{"formula": "ZrPtSe4", "sg": "P2/m", "case": "at 1 GPa", "xc": "r2SCAN+D3(BJ)", "largest Se–ligand distance in the first coordination shell [Å]": 2.680, "(V − V_0)/V_0 [%]": -2.817}